First-principles data

At the mBJ level, HfSnSi2O8 (space group #119) shows a conduction-band effective mass of 0.52 mₑ.
At the LDA level, InGeO3 (space group #162) shows a conduction-band effective mass of 0.24 mₑ.